Ba2MnInS5 in Cmc2_1
functional: r2SCAN+rVV10
E(VB) − E(VB−1) in the spin channel of the valence-band maximum: 0.00 eV

CeFe2Cl8 in C2/m
functional: r2SCAN+U+rVV10
E(VB) − E(VB−1) in the spin channel of the valence-band maximum: 0.12 eV

AuCm3O6 in P-1
functional: r2SCAN
E(VB) − E(VB−1) in the spin channel of the valence-band maximum: 0.32 eV

GdInTe2 in R-3m
functional: r2SCAN+rVV10
E(VB) − E(VB−1) in the spin channel of the valence-band maximum: 1.49 eV

Na2MnSi2O6 in Pnnm
functional: r2SCAN+U
E(VB) − E(VB−1) in the spin channel of the valence-band maximum: 0.25 eV

Ba2FeO4 in Pnma
functional: r2SCAN+U
E(VB) − E(VB−1) in the spin channel of the valence-band maximum: 0.00 eV

K2FeS2F in P-3m1
functional: r2SCAN
E(VB) − E(VB−1) in the spin channel of the valence-band maximum: 0.00 eV

LiLa4CoO8 in Cmmm
functional: r2SCAN+U
E(VB) − E(VB−1) in the spin channel of the valence-band maximum: 0.01 eV

Tutton salt Rb2Cr(SO4)2·6H2O
functional: r2SCAN+U
E(VB) − E(VB−1) in the spin channel of the valence-band maximum: 0.00 eV

CoAl2TeO8 in Cmmm
functional: r2SCAN+U
E(VB) − E(VB−1) in the spin channel of the valence-band maximum: 0.42 eV

Rb2KVH6 in Fm-3m
functional: r2SCAN
E(VB) − E(VB−1) in the spin channel of the valence-band maximum: 0.00 eV
E_VBM − E_VBM(opposite spin): 1.61 eV

K2InVCl6 in P-1
functional: r2SCAN+U+rVV10
E(VB) − E(VB−1) in the spin channel of the valence-band maximum: 0.15 eV